La2AsSe [P4/mmm], (110) surface, 6.1 Å film
functional: r²SCAN
⟨dNN⟩: 3.005 Å
film thickness t from the outermost nuclear positions: 3.275 Å
shortest interatomic contact: 2.980 Å